First-principles data

| Compound | Space group | Functional | Result |
|---|---|---|---|
| RbAuPuS3 | Cmcm | HSE06 | calculated least direct gap 1.43 eV |
| NbNiSn | P63/mmc | r2SCAN | resistivity times mean free path along worst axis 24.4 ×10⁻¹⁶ Ω m² |